Calculated properties

Q: What does DFT (r2SCAN) give for the point defect Y_{Ga}[0] in YAu₂Ga₂ [I4/mmm] (25-atom cell)?
A: The DOS near EF (about ±0.4 eV) is 0.405 states/eV per atom.

Q: What does hybrid DFT (HSE06) give for Chevrel-phase Mo₆SnSe₈?
A: The DOS near EF (about ±0.4 eV) is 0.345 states/eV per atom.

Task: estimate the HSE12s result for the point defect Mg_{Al}[0] in CaMg₈Al₄ [C2/m] (26-atom cell).
Answer: DOS near EF (about ±0.4 eV) 0.351 states/eV per atom

Q: What does DFT (r2SCAN) give for V2CoOs [P4/mmm]?
A: The DOS near EF (about ±0.4 eV) is 0.705 states/eV per atom, the degree of spin polarisation around EF is 57.86 %, the largest single-site spin moment (m_max) is 1.603 Bohr magnetons and the orbital moment m_orb of the most strongly magnetic element is 0.052 Bohr magnetons.